Compound	Space group	Functional	Specific surface energy [J m-2]
V₅Mn₄Fe₂(0001)	No. 166	DFT (r2SCAN)	2.63